HISS+SOC predicts that RbGeO6I (P312) has a calculated widest gap near the Fermi level of 5.722 eV and a calculated gap between filled and empty levels of 5.722 eV.

TM gives the (100) facet of CsMgBi intermetallic (P4/nmm) (10.0 Å thin film) an electron affinity of 2.44 eV.